Computed values

## Na2FeRhO4 in P2/m
r2SCAN+U results
volume per atom: 10.7 A^3/atom

## NbCo3B2 in P6/mmm
DFT-r2SCAN results
CIELAB lightness: 81
CIELAB a*: 0.00
CIELAB yellow-blue coordinate b*: 5
CIELAB chroma C*: 5

## Ca2Cu2SbP in P-6m2
DFT-r2SCAN results
ΔHf: -0.83 eV per atom

## V2MnGa in Immm
DFT-r2SCAN results
computed band-gap energy: 0.00 eV

## C12H8AgN3O3S in P-1
DFT-HSE06 results
computed band-gap energy: 3.17 eV

## LaEuPt2Ge4 in Amm2
DFT-r2SCAN results
volume per atom: 21.0 A^3/atom

## Cs2KPa2O7 in I4/mmm
DFT-r2SCAN results
number of electrons in occupied 5p states per Cs atom: 5.9
occupied Cs 5p band centre relative to EF: -6.95 eV
number of electrons in occupied 3p states per K atom: 6.0
occupied K 3p band centre relative to EF: -11.99 eV
number of electrons in occupied 6d states per Pa atom: 1.7
occupied Pa 6d band centre relative to EF: -2.65 eV

## ordered K1.5Na0.5RuO4 in C2/c
DFT-r2SCAN results
mean net atomic charge of K from Bader analysis: 0.87 e
mean net atomic charge of Na from Bader analysis: 0.90 e
mean net atomic charge of Ru from Bader analysis: 2.07 e
mean net atomic charge of O from Bader analysis: -0.96 e

## HfAgGa in P-6m2
DFT-r2SCAN results
N(EF) including spin-orbit coupling: 0.47 per eV per atom

## Cs2PdH4F10 in P21/c
DFT-r2SCAN results
electronic band gap at the r2SCAN level without SOC: 2.63 eV

## Ca2Ir3PdSi4 in P-4m2
DFT-r2SCAN results
density of states at the Fermi energy: 0.55 per eV per atom

## RbAgCl2 in Cmcm
DFT-HSE06 results
computed minimum direct band gap: 3.72 eV
computed electronic band gap Eg with SOC included: 3.58 eV